We ran PBEsol+D3(BJ) on Mg$_{3}$ZnSeS$_{2}$Te [No. 25] (remark: doubtful: it includes the strain energy of another functional's geometry) and found that its mixing enthalpy with respect to Pmm2 Mg$_{3}$ZnSe$_{3}$Te and Pmm2 Mg$_{3}$ZnS$_{3}$Te is 7.371 meV/atom.

We ran DFT (PBEsol) on Mg$_{6}$Zn$_{2}$Se$_{5}$STe$_{2}$ [No. 42] and found that its mixing enthalpy with respect to Pmm2 Mg$_{3}$ZnSe$_{3}$Te and Pmm2 Mg$_{3}$ZnS$_{3}$Te is -0.720 meV/atom.